Simulation summary

[HSE12s] LiScF4 (I41/a), (001) surface, 10.0 Å film: calculated bandgap energy = 9.18 eV
[HSE06] Na2MnSnO4 (P2/m), neutral Mn vacancy, 32-atom cell: net spin magnetization integrated over the cell = 13 μB, largest single-site spin moment (m_max) = 4.541 μB
[EAM (force field)] Ta-Mo compound Ta₈Mo (No. 139): C44 = 87.31 GPa, Poisson's ratio (Voigt–Reuss–Hill average) = 0.340, speed of sound (longitudinal, polycrystalline) = 4.263 km s⁻¹, polycrystalline shear wave velocity = 2.101 km s⁻¹, Debye temperature ΘD from the average sound velocity = 269.5 K
[PBEsol] La-Y-Bi compound LaYBi₂ (No. 166), (112̄0)-oriented surface, d_slab = 11.3 Å: γ_surf = 1.02 J/m²
[PBEsol] Na2LaYTe2S2 (P2/m): ΔEf = -1.52 eV/atom
[AM05] Mg-Al compound Mg₃Al₁₃ (No. 38), neutral aluminum on the magnesium site (next to 11 Al and 1 Mg), Mg-rich environment, 32 atoms per supercell (remark: doubtful: it includes the strain energy of another functional's geometry): formation enthalpy = -0.11 eV
[PET-OMat-S (machine-learned potential)] Ag2CdSiSSe3 (Cm), (010) surface, 12.2 Å film: γ_surf = 0.30 J/m²
[HSE12+SOC] hafnium tantalum molybdenum carbide HfTa₂MoC₄ (No. 12): DOS near EF (about ±0.2 eV) = 0.267 states/eV per atom
[SCAN+rVV10] W-Ru compound W₈Ru (No. 139): DOS near EF (about ±0.2 eV) = 0.711 states/eV per atom
[r2SCAN+D3(BJ)] ordered ReS₀.₅Se₀.₅Te (No. 2), two-dimensional (2D) nanosheet, number of layers: 2: calculated bandgap energy = 1.02 eV
[PBEsol] Ag-Al compound Ag₂Al (No. 15), (001)-oriented surface, d_slab = 4.6 Å: calculated bandgap energy = 0.00 eV
[HSE06+D3] WMo2S4Te2 (Cm): lattice parameter along the a axis = 13.43 Å, lattice parameter b = 3.250 Å, lattice parameter c = 10.13 Å, ρ_calc = 6.943 g/cm^3, average nearest-neighbour interatomic distance = 2.448 Å, conventional unit cell angle β = 124.8 °
[OFR2] strontium magnesium palladium antimonide Sr₂MgPd₄Sb₃ (No. 115), neutral vacancy on the palladium sublattice (site 1 of 3), supercell size: 30 atoms, reference: pure elements (remark: doubtful: it includes the strain energy of another functional's geometry): formation enthalpy = 1.12 eV
[HSE06] thallium iron bromide TlFeBr₃ (No. 62), (001)-oriented surface, d_slab = 15.1 Å: electron affinity = 3.25 eV
[PBEsol] yttrium cobalt tin germanide YCo₄Sn₂Ge₄ (No. 121), (001)-oriented surface, d_slab = 8.3 Å: DOS near EF (about ±0.2 eV) = 0.640 states/eV per atom
[r2SCAN+SOC] Ti-Pt-Au compound Ti₆PtAu (No. 200), copper at the gold position, 1 out of 4: DOS near EF (about ±0.4 eV) = 1.109 states/eV per atom
[r2SCAN+rVV10] Ti4InN2S (P-6m2), neutral S vacancy, 32-atom cell: DOS near EF (about ±0.4 eV) = 0.547 states/eV per atom
[r2SCAN] AsNV₃ (No. 63): DOS near EF (about ±0.2 eV) = 0.781 states/eV per atom
[PBEsol] YFeF6 (Fm-3m), (110) surface, 8.7 Å film: net magnetization = 0.59 Bohr magnetons per atom
[r2SCAN] U-Ni-In compound UNi₄In (No. 216), cadmium at the indium position, 1 out of 4 (remark: doubtful): DOS near EF (about ±0.4 eV) = 1.014 states/eV per atom, electron spin polarization in an energy window around EF = 32.40 %, net spin magnetization integrated over the cell = 7.475 μB
[PBEsol] Ti-Mo-Ga compound TiMo₂Ga₂ (No. 127): lowest optical phonon frequency at Γ (imaginary shown as negative) = 86.85 cm-1
[LDA] Mg4ZnIn5 (P4/mmm), (101) surface, 6.3 Å film (remark: doubtful): DOS near EF (about ±0.2 eV) = 0.341 states/eV per atom
[rigid-ion Morse (force field)] CaGeO₃ (112̄0) (No. 148), d_slab = 7.7 Å: γ_surf = 1.39 J/m²
[BEEF-vdW] Sr-Mg-Ag-Al compound SrMgAgAl₂ (No. 44), (010)-oriented surface, d_slab = 9.0 Å: calculated bandgap energy = 0.00 eV